[rev-vdW-DF2] HBr* → Br* + H* on Br-precovered Mo(321) (7.2 Br atoms/nm²), simulation cell of 1.11 nm² in the surface plane (remark: this method missed its lab check on clean surfaces' barriers; any barrier to entering the layer is left out; the saddle is mainly another motion than the bond's breaking): transition-state energy relative to the gas-phase reactant = -0.16 eV
[r²SCAN+rVV10//rev-vdW-DF2] reaction Ru(CH2CHCHCH2)(PhEt)* → Ru(cyclo[C(CH2CH2)CHCHCHCHCH])(CH2CHCHCH2)* + H* on Ru(10-15) precovered with 1.2 PhEt per nm², 1.69 nm² cell, PhEt: ethylbenzene (remark: the same calculation in rev-vdW-DF2 missed its lab check on clean surfaces' barriers; the barrier may be too high, as the path starts above the reactants' lowest state): transition-state energy relative to the gas-phase reactant = -4.56 eV
[optB88-vdW//rev-vdW-DF2] decomposition of surface-bound RhCl(PF₃)₂ to surface-bound Rh(PF₃)₂ and Cl on Rh(211) with 5.6 coadsorbed Al atoms per nm², simulation cell of 1.78 nm² in the surface plane (remark: the same calculation in rev-vdW-DF2 missed its lab check on clean surfaces' barriers): transition-state energy relative to the gas-phase reactant = -3.89 eV
[r²SCAN+rVV10//rev-vdW-DF2] reaction Ir(C2H4)2(acac)* → Ir(CH3C(O)CC(CH3)O)(C2H4)2* + H* on Ir(111) precovered with 11.2 Al per nm², 1.61 nm² cell, acac: acetylacetonate (remark: the same calculation in rev-vdW-DF2 missed its lab check on clean surfaces' barriers; the barrier may be too high, as the path starts above the reactants' lowest state; the surface itself rearranges; the search may have missed a lower arrangement of the layer): transition-state energy relative to the gas-phase reactant = -2.25 eV
[rev-vdW-DF2] reaction Cu(P(CH3)3)(Cp)* → Cu(cyclo[CCHCHCHCH])(P(CH3)3)* + H* on Al-terminated θ-CuAl2(001) precovered with 3.3 (Cp) per nm², simulation cell of 1.83 nm² in the surface plane (remark: this method missed its lab check on clean surfaces' barriers; the surface itself rearranges; the layer rearranges into a higher form than its reference, and a lower one may exist; the search may have missed a lower arrangement of the layer; any barrier to entering the layer is left out): transition-state energy relative to the gas-phase reactant = 0.28 eV
[optB88-vdW//rev-vdW-DF2] reaction Al(CH₃)₂Cl* → Al(CH₃)₂* + Cl* on Al-terminated Al₃Ti(110) precovered with 3.6 N(CH₃)₂ per nm², simulation cell of 1.4 nm² in the surface plane (remark: the same calculation in rev-vdW-DF2 missed its lab check on clean surfaces' barriers; the layer rearranges into a higher form than its reference, and a lower one may exist; any barrier to entering the layer is left out): transition-state energy relative to the gas-phase reactant = -0.35 eV
[optB88-vdW//rev-vdW-DF2] SiH₂I₂(a) → SiHI₂(a) + H(a) on Si-terminated Mo₃Si(110) predosed to a coverage of 7.4 Br atoms/nm², simulation cell of 1.35 nm² in the surface plane (remark: the same calculation in rev-vdW-DF2 missed its lab check on clean surfaces' barriers; the layer rearranges into a higher form than its reference, and a lower one may exist; any barrier to entering the layer is left out; only an estimate, as no saddle converged): transition-state energy relative to the gas-phase reactant = 0.59 eV